- CuTi5Sb3 (P63/mcm): r²SCAN nearest neighbours (Ti–Cu) 2.57 Å, nearest neighbours (Ti–Ti) 2.74 Å, nearest neighbours (Ti–Sb) 2.77 Å
- Pd2Sc5 (Ibam): r²SCAN nearest neighbours (Sc–Pd) 2.61 Å